Computed values

[r2SCAN meta-GGA] ZnAl2S4 (space group Cmc21): shear modulus = 13 GPa, Young's modulus = 33 GPa